Computed values

formula, case, theory, remark, zinc 2p3/2 ionisation energy referred to the adsorbate-free surface's vacuum level after calibration against a single measured line [eV]
bare amorphous InGaZnO4, "surface Zn atom (bonded to 3 O, and to Cl of the adsorbate; 1.8 Å below the adsorbate-free surface's top heavy atom) beside intact adsorbed SiH2Cl2, coverage 0.86 per nm²", PBEsol ΔSCF on r2SCAN+rVV10 geometries, "its lab check passed, but had no case like this; one small patch, and a learned potential made the glass; its calibration, in a metal, may not carry over; at best metastable, as a reacted form is lower", 1027.67
"(0001)-oriented wurtzite-phase ZnO, surface-hydroxylated to 5.6 bridging OH groups/nm²", "surface Zn atom (bonded to 3 O; 1.6 Å below the adsorbate-free surface's top heavy atom; one of 2 alike) beside intact adsorbed aniline, coverage = 0.92/nm2", HSE06 ΔSCF on r2SCAN+rVV10 geometries, "the slab has an unscreened polarization field; the slab's own field lowers the top's lines by roughly 0.2 eV against the substrate's; its calibration, in a metal, may not carry over; a bond of the surface opens", 1024.86